Calculated properties

| Compound | Space group | Method | Remark | Formation energy [eV/atom] |
|---|---|---|---|---|
| AlV₂ | P4₂/mnm | DFT (PBE) | - | -0.19 |
| O₅TiY₂ | Cmcm | DFT (PBEsol) | doubtful: it includes the strain energy of another functional's geometry | -3.45 |
| DyNi₁₂Tl₃ | P4/mmm | DFT (PBE) | - | 0.11 |
| NbSi₄Ti | Amm2 | r2SCAN meta-GGA | - | -0.47 |
| orthorhombic MgSiN2 | Pna21 | PET-OMat-S (machine-learned potential) | - | -1.23 |
| CdS₃SeZn₃ | Cm | DFT (PBE) | - | -0.74 |
| O₈TaTi₃ | P2/m | r2SCAN meta-GGA | - | -3.24 |
| La2MnTiS6 | Fm-3m | r2SCAN meta-GGA | doubtful | -1.72 |
| ReS₂Te₂W | P-6m2 | DFT (PBE) | doubtful: it includes the strain energy of another functional's geometry | -0.11 |
| C₂Lu₆PbZn | P4/mmm | DFT (PBEsol) | - | -0.52 |
| Al₂InN₆Sc₃ | C2 | r2SCAN meta-GGA | - | -1.48 |
| Ge₃Ni₂Pd₄ | Amm2 | DFT (PBEsol) | - | -0.43 |